## cubic CaNi₄Bi₁₂ (space group Im3̄)
r²SCAN+rVV10 results
bulk modulus: 71 GPa